DFT results

Cleavage through a sheet of Al on Ru sites in the (0001) plane of Ru (P63/mmc) (7.9 Al per nm² or 1 per 2 primitive cells of the plane, neutral cell, cut between atomic planes 2.13 Å apart) was studied in PBEsol on rescaled r2SCAN geometries (remark: the same calculation in r2SCAN missed its lab check; may be of another magnetic state), where its change in relaxed work of separation per Al atom (bulk-to-surface segregation energy, negative if embrittling) equals -0.88 eV and its relative change in relaxed W_sep vs. the pure crystal equals -18.4 %.
Within r2SCAN+rVV10 on r2SCAN geometries, (111) cleavage with Al replacing Cu atoms at the fracture plane in Cu (Fm-3m, cubic) (Al coverage 6.03 atoms nm⁻² or 1 per 3 primitive 1×1 cells, no net cell charge, cleavage through a 2.06 Å interlayer gap) (remark: the same calculation in r2SCAN missed its lab check) is found to have a change in relaxed work of separation per Al atom (bulk-to-surface segregation energy, negative if embrittling) of -0.30 eV and a relative change in relaxed W_sep vs. the pure crystal of -7.8 %.